Computed values

clean W(110), reaction C6H13S* + H2O → HexSH + OH* at a full inhibitor layer of hexanethiol (bound by HexSH → C6H13S* + ½ H2; 6.1 per nm²), supercell area 1.48 nm², p_gas = 10 Pa / transition-state theory on rev-vdW-DF2//r2SCAN+rVV10 (remark: r2SCAN+rVV10 missed its lab check on layers' densities and losses; a higher saddle may lie on the way; an unconfirmed saddle; includes a rearrangement of the surface; the loss may only thin the layer; the reference surface relaxed to a lower form; the saddle may be that of another motion; with estimated vibrations) / base-10 logarithm of the per-site net rate in s⁻¹ at 150 °C, assuming no competing reactions: -16.6 / base-10 logarithm of the per-site net rate in s⁻¹ at 250 °C, assuming no competing reactions: -12.0 / base-10 logarithm of the per-site net rate in s⁻¹ at 350 °C, assuming no competing reactions: -8.8 / base-10 logarithm of the per-site net rate in s⁻¹ at 450 °C, assuming no competing reactions: -6.6
surface-hydroxylated (-111)-oriented monoclinic HfO2 carrying 2.3 terminally bound and 2.3 bridged OH per nm², reaction HfCl4 → HfCl3* + Cl*, supercell area 1.31 nm², p_gas = 10 Pa / transition-state theory on r2SCAN+rVV10 (remark: this method missed its lab check on sticking probabilities; a higher saddle may lie on the way; other bonds change too; the product can fall back, so it assumes a further step that takes 1 s) / base-10 logarithm of the per-site net rate in s⁻¹ at 150 °C, assuming no competing reactions: -1.4 / base-10 logarithm of the per-site net rate in s⁻¹ at 250 °C, assuming no competing reactions: -1.2 / base-10 logarithm of the per-site net rate in s⁻¹ at 350 °C, assuming no competing reactions: -1.1 / base-10 logarithm of the per-site net rate in s⁻¹ at 450 °C, assuming no competing reactions: -1.0
clean TiSi2(001) with the C54 structure, reaction [C4H9O3P]H* + HfCl4 → [C4H9O3P]HfCl3* + HCl at a full inhibitor layer of butylphosphonic acid (bound by BuPO3H2 → PC4H10O3* + H*; 3.8 per nm²), supercell area 1.57 nm², p_gas = 10 Pa / transition-state theory on optB88-vdW//r2SCAN+rVV10 (remark: not checked against measurements; a chelated product may be lower; the slab has a lower form; with estimated vibrations) / base-10 logarithm of the per-site net rate in s⁻¹ at 150 °C, assuming no competing reactions: 4.1 / base-10 logarithm of the per-site net rate in s⁻¹ at 250 °C, assuming no competing reactions: 4.1 / base-10 logarithm of the per-site net rate in s⁻¹ at 350 °C, assuming no competing reactions: 4.0
Ru(0001), with a quarter layer of O in hcp hollows (2×2), reaction Hf(NMe2)4 → Hf(NMe2)3* + NMe2* (Hf(NMe2)4 = tetrakis(dimethylamido)hafnium), 1.01 nm² cell, gas at 10 Pa / transition-state theory on r2SCAN+rVV10 (remark: this method missed its lab check on sticking probabilities; crowded by its periodic images; the product can fall back, so it assumes a further step that takes 1 s; the saddle may be that of another motion) / base-10 logarithm of the per-site net rate in s⁻¹ at 150 °C, assuming no competing reactions: -1.6 / base-10 logarithm of the per-site net rate in s⁻¹ at 250 °C, assuming no competing reactions: -1.1 / base-10 logarithm of the per-site net rate in s⁻¹ at 350 °C, assuming no competing reactions: -0.7 / base-10 logarithm of the per-site net rate in s⁻¹ at 450 °C, assuming no competing reactions: -0.5
model ruthenium native oxide, disordered RuO2 on Ru(0001), OH density 3.8 per nm², reaction O-H* + HfCl4 → O-HfCl3* + HCl at a full inhibitor layer of (dimethylamino)trimethylsilane (bound by SiMe3(NMe2) + H* → SiC3H9* + C2H7N; 2.5 per nm²), supercell area 1.57 nm², p_gas = 10 Pa / transition-state theory on rev-vdW-DF2//r2SCAN+rVV10 (remark: not checked against measurements; from a constrained structure, not a true saddle; its electronic state is in doubt; one patch of a glass that a learned potential made; other bonds change too; the inhibitors move aside, over an unknown barrier; the top may be a constrained point on the way into the layer; with estimated vibrations) / base-10 logarithm of the per-site net rate in s⁻¹ at 150 °C, assuming no competing reactions: -11.1 / base-10 logarithm of the per-site net rate in s⁻¹ at 250 °C, assuming no competing reactions: -9.3 / base-10 logarithm of the per-site net rate in s⁻¹ at 350 °C, assuming no competing reactions: -8.1
amorphous SiO2 with 4.1 OH/nm², reaction [C2H2N3]* + Hf(NMe2)4 → NMe2* + [C2H2N3]Hf(NMe2)3 (Hf(NMe2)4 = tetrakis(dimethylamido)hafnium) at a full inhibitor layer of 1,2,4-triazole (bound by triazole + OH* → C2H2N3* + H2O; 3.4 per nm²), less one molecule per cell,, supercell area 1.45 nm², p_gas = 10 Pa / transition-state theory on ωB97M-V//r2SCAN+rVV10 (remark: not checked against measurements; one patch of a glass that a learned potential made; the slab has a lower form; with estimated vibrations) / base-10 logarithm of the per-site net rate in s⁻¹ at 150 °C, assuming no competing reactions: 4.1 / base-10 logarithm of the per-site net rate in s⁻¹ at 250 °C, assuming no competing reactions: 2.9 / base-10 logarithm of the per-site net rate in s⁻¹ at 350 °C, assuming no competing reactions: 1.7
bare TiN(100), reaction Ru(EtCp)(dmpd) → Ru(dmpd)* + EtCp* (Ru(EtCp)(dmpd) = (2,4-dimethylpentadienyl)(ethylcyclopentadienyl)ruthenium) at a full inhibitor layer of butanal (bound by butanal → C4H7O* + ½ H2; 5.6 per nm²), 1.78 nm² cell, gas at 10 Pa / transition-state theory on r2SCAN+rVV10 (remark: not checked against measurements; a surface atom is drawn up, over an unknown barrier; from a constrained structure, not a true saddle; the final products' energy is unknown; with estimated vibrations) / base-10 logarithm of the per-site net rate in s⁻¹ at 150 °C, assuming no competing reactions: -73.2 / base-10 logarithm of the per-site net rate in s⁻¹ at 250 °C, assuming no competing reactions: -59.5 / base-10 logarithm of the per-site net rate in s⁻¹ at 350 °C, assuming no competing reactions: -50.1
Cu2O(100) with 5.6×10¹⁴ cm⁻² bridging OH (copper native oxide model), reaction O-H* + Hf(NMe2)4 → O-Hf(NMe2)3* + HNMe2 (Hf(NMe2)4 = tetrakis(dimethylamido)hafnium) at a full inhibitor layer of aniline (bound by aniline + OH* → C6H6N* + H2O; 4.2 per nm²), less one molecule per cell,, supercell area 1.43 nm², p_gas = 10 Pa / transition-state theory on r2SCAN+rVV10 (remark: not checked against measurements; with estimated vibrations) / base-10 logarithm of the per-site net rate in s⁻¹ at 150 °C, assuming no competing reactions: -13.7 / base-10 logarithm of the per-site net rate in s⁻¹ at 250 °C, assuming no competing reactions: -12.3 / base-10 logarithm of the per-site net rate in s⁻¹ at 350 °C, assuming no competing reactions: -11.3
wz-CoO(0001) with 5.7 bridging OH nm⁻², as a model of the native oxide on cobalt, reaction C6H6N* + H* → aniline at a full inhibitor layer of aniline (bound by aniline + OH* → C6H6N* + H2O; 3.6 per nm²), 1.40 nm² supercell / transition-state theory on r2SCAN+rVV10 (remark: this method missed its lab check on layers' densities and losses; a lower path may exist; other bonds change too) / base-10 logarithm of the per-site net rate in s⁻¹ at 150 °C, assuming no competing reactions: -4.8 / base-10 logarithm of the per-site net rate in s⁻¹ at 250 °C, assuming no competing reactions: -0.4 / base-10 logarithm of the per-site net rate in s⁻¹ at 350 °C, assuming no competing reactions: 2.5 / base-10 logarithm of the per-site net rate in s⁻¹ at 450 °C, assuming no competing reactions: 4.6
hydroxylated monoclinic ZrO2(-111), with 4.5 bridging OH per nm², reaction Ru(tmm)(CO)3 → Ru(tmm)(CO)2* + CO (Ru(tmm)(CO)3 = tricarbonyl(trimethylenemethane)ruthenium) at a full inhibitor layer of trimethoxy(propyl)silane (bound by Si(nPr)(OMe)3 + H* → SiC5H13O2* + CH4O; 2.3 per nm²), less one molecule per cell,, 1.33 nm² cell, gas at 10 Pa / transition-state theory on HSE06-D3(BJ)//r2SCAN+rVV10 (remark: not checked against measurements; with estimated vibrations) / base-10 logarithm of the per-site net rate in s⁻¹ at 150 °C, assuming no competing reactions: -10.2 / base-10 logarithm of the per-site net rate in s⁻¹ at 250 °C, assuming no competing reactions: -7.7 / base-10 logarithm of the per-site net rate in s⁻¹ at 350 °C, assuming no competing reactions: -6.5
amorphous InGaZnO4 with 6.9 OH/nm², reaction [C4H9S]* + Hf(NMe2)4 → NMe2* + [C4H9S]Hf(NMe2)3 (Hf(NMe2)4 = tetrakis(dimethylamido)hafnium) at a full inhibitor layer of butanethiol (bound by BuSH + OH* → C4H9S* + H2O; 5.2 per nm²), less one molecule per cell,, supercell area 1.16 nm², p_gas = 10 Pa / transition-state theory on r2SCAN+rVV10 (remark: not checked against measurements; from a constrained structure, not a true saddle; one patch of a glass that a learned potential made; the slab has a lower form; with estimated vibrations) / base-10 logarithm of the per-site net rate in s⁻¹ at 150 °C, assuming no competing reactions: -16.7 / base-10 logarithm of the per-site net rate in s⁻¹ at 250 °C, assuming no competing reactions: -14.5 / base-10 logarithm of the per-site net rate in s⁻¹ at 350 °C, assuming no competing reactions: -13.0
amorphous Ta2O5 with 4.7 OH/nm², reaction O-H* + Hf(MeCp)2Me2 → O-Hf(MeCp)Me2* + MeCpH (Hf(MeCp)2Me2 = dimethylbis(methylcyclopentadienyl)hafnium), supercell area 1.27 nm², p_gas = 10 Pa / transition-state theory on optB88-vdW//r2SCAN+rVV10 (remark: r2SCAN+rVV10 missed its lab check on sticking probabilities; one patch of a glass that a learned potential made; the slab has a lower form; with estimated vibrations) / base-10 logarithm of the per-site net rate in s⁻¹ at 150 °C, assuming no competing reactions: -2.1 / base-10 logarithm of the per-site net rate in s⁻¹ at 250 °C, assuming no competing reactions: 0.1 / base-10 logarithm of the per-site net rate in s⁻¹ at 350 °C, assuming no competing reactions: -0.1 / base-10 logarithm of the per-site net rate in s⁻¹ at 450 °C, assuming no competing reactions: -0.4
clean Mo(110), reaction MoO2Cl2 → MoO2Cl* + Cl* at a full inhibitor layer of methanethiol (bound by MeSH → CH3S* + ½ H2; 7.8 per nm²), supercell area 1.54 nm², p_gas = 10 Pa / transition-state theory on rev-vdW-DF2//r2SCAN+rVV10 (remark: not checked against measurements; a product has no bond to the surface, and might desorb; an inhibitor lifts off the surface, over an unknown barrier; an unconfirmed saddle; includes a rearrangement of the surface; the adsorbed precursor is ionized, so this holds only at about one per cell; the inhibitors move aside, over an unknown barrier; the product can fall back, so it assumes a further step that takes 1 s; with estimated vibrations) / base-10 logarithm of the per-site net rate in s⁻¹ at 250 °C, assuming no competing reactions: -8.5 / base-10 logarithm of the per-site net rate in s⁻¹ at 400 °C, assuming no competing reactions: -9.8 / base-10 logarithm of the per-site net rate in s⁻¹ at 550 °C, assuming no competing reactions: -10.6
amorphous Al2O3 with 7.2 OH per nm², reaction [C5H7O2]* + Mo(cht)(CO)3 → [C5H7O2]Mo(cht)(CO)2* + CO (Mo(cht)(CO)3 = tricarbonyl(cycloheptatriene)molybdenum) at a full inhibitor layer of acetylacetone (enol) (bound by Hacac + OH* → C5H7O2* + H2O; 3.6 per nm²), 1.11 nm² cell, gas at 10 Pa / transition-state theory on ωB97M-V//r2SCAN+rVV10 (remark: not checked against measurements; an unconfirmed saddle; one patch of a glass that a learned potential made; the separated products may be too high; the slab has a lower form; with estimated vibrations) / base-10 logarithm of the per-site net rate in s⁻¹ at 150 °C, assuming no competing reactions: -13.3 / base-10 logarithm of the per-site net rate in s⁻¹ at 250 °C, assuming no competing reactions: -11.1 / base-10 logarithm of the per-site net rate in s⁻¹ at 350 °C, assuming no competing reactions: -9.7
clean Cu(111), reaction Hf(MeCp)2Me(OMe) → Hf(MeCp)2(OMe)* + Me* (Hf(MeCp)2Me(OMe) = methoxo(methyl)bis(methylcyclopentadienyl)hafnium) at a full inhibitor layer of butanethiol (bound by BuSH → C4H9S* + ½ H2; 6.1 per nm²), supercell area 1.48 nm², p_gas = 10 Pa / transition-state theory on optB88-vdW//r2SCAN+rVV10 (remark: not checked against measurements; a product has no bond to the surface, and might desorb; a surface atom is drawn up, over an unknown barrier; from a constrained structure, not a true saddle; the product can fall back, so it assumes a further step that takes 1 s; with estimated vibrations) / base-10 logarithm of the per-site net rate in s⁻¹ at 150 °C, assuming no competing reactions: -35.0 / base-10 logarithm of the per-site net rate in s⁻¹ at 250 °C, assuming no competing reactions: -31.2 / base-10 logarithm of the per-site net rate in s⁻¹ at 350 °C, assuming no competing reactions: -28.7
Si0.5Ge0.5(100)-p(2×2) (bare surface, buckled dimers), reaction BCl3 → BCl2* + Cl*, supercell area 1.22 nm², p_gas = 10 Pa / transition-state theory on rev-vdW-DF2//r2SCAN+rVV10 (remark: this method missed its lab check on sticking probabilities; no saddle was found; one random arrangement of the alloy; the product can fall back, so it assumes a further step that takes 1 s) / base-10 logarithm of the per-site net rate in s⁻¹ at 150 °C, assuming no competing reactions: 4.4 / base-10 logarithm of the per-site net rate in s⁻¹ at 250 °C, assuming no competing reactions: 2.9 / base-10 logarithm of the per-site net rate in s⁻¹ at 350 °C, assuming no competing reactions: 0.6 / base-10 logarithm of the per-site net rate in s⁻¹ at 450 °C, assuming no competing reactions: -1.1